Calculated properties

Calculations on the Mössbauer hyperfine parameters of 193Ir in orthorhombic Ir2EuB2 (Fddd) with DFT (r2SCAN) yield a QS(Ir) of 4.64 mm/s, an EFG tensor eigenvalue Vzz for Ir of 29.9 ×10²¹ V/m² and an asymmetry parameter η of the Ir EFG tensor of 0.16.
With DFT (r2SCAN), we obtain for triclinic LaBi6O20P4 (P-1) a convex hull distance ΔE_hull of 27 meV/atom, an E_coh of 4.94 eV per atom and a formation energy E_f calculated with spin–orbit coupling (SOC) of -2.018 eV per atom.
With r2SCAN+SOC, we obtain for monoclinic BiLa3O3 (C2/m) (remark: The undoped crystal's own electrons and holes change the coefficient by 10 μV/K or more up to 10¹⁸ per cm³ at 600 K and up to 10¹⁹ at 900 K, and the second set's often at heavier doping and lower temperature too. Those values hang on the gap, and on giving electrons and holes the same relaxation time. r2SCAN usually makes a gap too narrow) an undoped Seebeck coefficient along the third-best conducting direction at 300 K of -761 μV/K.
Calculations on a substitutional magnesium impurity at the indium site in orthorhombic SrIn2O4 (strontium indium oxide) (Pnma) (site 4c at 0.07 0.25 0.39, in the growth that favours it most) with r2SCAN with HSE06 band edges yield an E_form (EF at midgap) of 0.96 eV.